DFT results

With r2SCAN meta-GGA, we obtain for Ag<sub>3</sub>Ca<sub>6</sub>Ge<sub>5</sub> (space group Cm) a mean Bader charge on calcium atoms of 1.38 e, a mean Bader charge on silver atoms of -0.66 e and a mean Bader charge on germanium atoms of -1.25 e.